| Compound | System | Method | e²qQ/h for ⁶⁹Ga [MHz] | Atomic spin population (Voronoi partitioning) [electrons] |
|---|---|---|---|---|
| GaN | interstitial Fe, charge +3, spin 5/2, about C3v symmetry, nucleus: Ga with 4 N at 1.84 to 2.15 Å and 1 Fe at 2.43 Å, 2.43 Å from the atom with the most spin, mean of 3 alike | r²SCAN on HSE06 geometries | -52.8 | -0.004 |